DFT results

* copper replacing ruthenium at a Σ5 (210)[001] symmetrical tilt boundary in CsCl-structured RuAl, 0.84 solutes per nm² of boundary: DFT (r2SCAN) (remark: the solute's site lies off the boundary plane) min. Cu-Al interatomic distance, d_min 2.34 Å, min. Cu-Ru interatomic distance, d_min 2.55 Å, change in grain boundary normal expansion with respect to the clean boundary -0.03 Å